DFT results

Crystal  Space group  System  Theory  Remark  Result
Cr₄VN₃  P6₃/mmc, no. 194  -  PBEsol  -  mean density of states in a window of roughly ±0.4 eV centred on E_F 0.958 states/eV per atom; spin polarization P close to the Fermi level 24.38 %; max. atomic spin moment m_s 2.118 μB
AgMnTiS4  Imma  -1.5% biaxial strain in the (001) plane  PBEsol  -  mean density of states in a window of roughly ±0.4 eV centred on E_F 0.488 states/eV per atom; max. atomic spin moment m_s 2.997 μB; strain energy E_s 1.934 meV per atom; mean biaxial stress (tension positive) -1.169 GPa
spinel MgTi₂O₄  -  uniaxial ε_[111] = +2.4%, ε_⊥ = 0  r2SCAN  -  mean density of states in a window of roughly ±0.4 eV centred on E_F 0.615 states/eV per atom; strain energy E_s 4.944 meV per atom; applied uniaxial stress (σ > 0 for tension) 6.542 GPa
SnSeS  P4/mbm, no. 127  -  HISS+SOC  -  mean density of states in a window of roughly ±0.4 eV centred on E_F 0.033 states/eV per atom
ordered SnMoSe₁.₅Te₂.₅  Cm, no. 8  at p = 8 GPa  LDA  -  mean density of states in a window of roughly ±0.4 eV centred on E_F 0.487 states/eV per atom
MoNbCN  P4/mmm  -  AM05  -  mean density of states in a window of roughly ±0.4 eV centred on E_F 0.575 states/eV per atom
CaPbCu4O6  Pmm2  -  r2SCAN  -  mean density of states in a window of roughly ±0.4 eV centred on E_F 0.302 states/eV per atom
Rh2Pt4In7Sn  Pm  -0.8% uniaxial strain along [100]  PBEsol  -  mean density of states in a window of roughly ±0.4 eV centred on E_F 0.487 states/eV per atom; strain energy E_s 0.143 meV per atom; applied uniaxial stress (σ > 0 for tension) -0.183 GPa
Fe5Pt4  I4/mmm  spins ferromagnetic  r2SCAN  -  mean density of states in a window of roughly ±0.4 eV centred on E_F 0.699 states/eV per atom; spin polarization P close to the Fermi level -65.75 %; max. atomic spin moment m_s 3.251 μB
RhIn2  Pnma  -  PBEsol  doubtful: it relaxed to a cell whose proportions differ from the given one's by over 8%  mean density of states in a window of roughly ±0.4 eV centred on E_F 0.342 states/eV per atom; E − E(Fm3̄m) -35.29 meV per atom
Ta₆MoW₄Co  Imm2, no. 44  -  HSE06  -  mean density of states in a window of roughly ±0.4 eV centred on E_F 0.472 states/eV per atom
Mg₃Pb₃Cu₄In₄  C2/m, no. 12  75% unlike-species pairs, C2/m ordering  LDA  -  mean density of states in a window of roughly ±0.4 eV centred on E_F 0.352 states/eV per atom
LaFeSe3  Pnma  -  r2SCAN  -  mean density of states in a window of roughly ±0.4 eV centred on E_F 0.468 states/eV per atom; spin polarization P close to the Fermi level -13.15 %; max. atomic spin moment m_s 2.996 μB
Sr₃Ta₂TiO₉  P3̄m1, no. 164  under uniaxial strain of -1.6% in the [112̄0] direction  mBEEF  -  mean density of states in a window of roughly ±0.4 eV centred on E_F 0.230 states/eV per atom; strain energy E_s 2.657 meV per atom; applied uniaxial stress (σ > 0 for tension) -3.908 GPa
ZrTaCoNi3  Cc  -  r2SCAN  -  mean density of states in a window of roughly ±0.4 eV centred on E_F 1.012 states/eV per atom; energy per atom referenced to the R3m atomic arrangement 1.451 meV per atom
Hf₂CoIn  P4/mmm, no. 123  ferromagnetic order  HISS  -  mean density of states in a window of roughly ±0.4 eV centred on E_F 0.490 states/eV per atom; spin polarization P close to the Fermi level 6.91 %; max. atomic spin moment m_s 1.703 μB